Compound	Space group	Method	Result
Al4P2AsSb	Pmm2	SevenNet-l3i5 (machine-learned potential)	lowest ω_opt(Γ) (< 0 if imaginary) 75.75 cm⁻¹
GaNaSe2	P-6m2	PBE+D3(BJ)	ρ 3.879 g cm⁻³; mean nearest-neighbour distance 2.596 Å; unit cell dimension a 3.778 Å; unit-cell parameter c 17.36 Å; average distance from the Na site to its 4 nearest neighbors 2.903 Å